First-principles data

At the r²SCAN+rVV10 level, SrBiO₂Cl in No. 107 shows a volume per atom of 19.5 Å³ per atom.
At the r²SCAN level, the titanium tantalum oxide Ti₂Ta₂O₉ in No. 15 shows a volume per atom of 11.2 Å³ per atom.